Computed values

r2SCAN+rVV10 predicts that perovskite BaZrO3 with 4 Ca for Ba in 8 formula units (one quasi-random cell, stress-free, space group Pm, pseudocubic axes a ≤ b ≤ c) (remark: this method missed its lab check; the perovskite cell's tilts and polarity may come from its cation order; the cell is polar, so this may be a frozen ferroelectric's response) has an a-axis soft-mode frequency of 71 1/cm, a polar soft-mode frequency ω_SM along b of 66 1/cm, a soft phonon frequency for polarization along c of 160 1/cm, a soft-mode dielectric strength normalised to the sum over all polar phonons (E ∥ a) of 0.16, a ratio of the soft-mode dielectric strength to the ionic permittivity along b of 0.33 and a c-axis soft-mode contribution normalized to the c-axis ionic dielectric constant of 0.13.
LDA gives TiO2 (anatase, 12 f.u.) with 1 of the Ti sites occupied by Be and 1 of the O sites vacant (lowest-energy configuration found, zero stress, space group Cm, ideal anatase axes with a ≤ b) (remark: the same calculation in r2SCAN+rVV10 missed its lab check) an a-axis soft-mode frequency of 98 1/cm, a polar soft-mode frequency ω_SM along b of 298 1/cm, a soft phonon frequency for polarization along c of 358 1/cm, a soft-mode dielectric strength normalised to the sum over all polar phonons (E ∥ a) of 0.14, a ratio of the soft-mode dielectric strength to the ionic permittivity along b of 0.14 and a c-axis soft-mode contribution normalized to the c-axis ionic dielectric constant of 0.28.
LDA predicts that Ruddlesden-Popper Sr2ZrO4 (stress-free, space group P42/ncm, the ideal Ruddlesden-Popper cell's axes a ≤ b) (remark: the same calculation in r2SCAN+rVV10 missed its lab check) has an a-axis soft-mode frequency of 142 1/cm, a polar soft-mode frequency ω_SM along b of 142 1/cm, a soft phonon frequency for polarization along c of 176 1/cm, a soft-mode dielectric strength normalised to the sum over all polar phonons (E ∥ a) of 0.24, a ratio of the soft-mode dielectric strength to the ionic permittivity along b of 0.24 and a c-axis soft-mode contribution normalized to the c-axis ionic dielectric constant of 0.32.
PBEsol predicts that a perovskite cell of 8 SrTiO3 units with 4 of its strontium atoms replaced by barium (one quasi-random cell, (001) film at -3% biaxial strain, space group P42mc, pseudocubic axes a ≤ b) (remark: the same calculation in r2SCAN+rVV10 missed its lab check; for one orientation of the dopants; the cell is polar, so this may be a frozen ferroelectric's response; r2SCAN+rVV10 missed a lab check of how strain shifts anatase's soft mode; omits the quantum motion that keeps real SrTiO3 non-polar) has an a-axis soft-mode frequency of 171 1/cm, a polar soft-mode frequency ω_SM along b of 171 1/cm, a soft phonon frequency for polarization along c of 160 1/cm, a soft-mode dielectric strength normalised to the sum over all polar phonons (E ∥ a) of 0.12, a ratio of the soft-mode dielectric strength to the ionic permittivity along b of 0.12 and a c-axis soft-mode contribution normalized to the c-axis ionic dielectric constant of 0.37.